DFT results

HSE predicts that a sheet of Pb4S3Se (remark: doubtful) has a CBM depth below vacuum of 3.06 eV.